Simulation summary

Compound & Case & Method & Remark & Ga(film)–Mo(electrode) contacts per unit interface area [per nm²] & Minimum Ga(film)–Mo(electrode) interatomic distance d$_{min}$ [Å] & Mean contact distance d(Ga_film–Mo_electrode) [Å] \\
\hline
wurtzite GaN(0001) film sandwiched between two Mo(110) electrodes under short-circuit boundary conditions & 8 cation planes thick, bcc Mo strained to fit the film, abrupt single-domain model, at the interface that the polarization points toward & r2SCAN+rVV10 & not checked against measurements; the film reconstructed here & 27.4 & 2.67 & 2.96 \\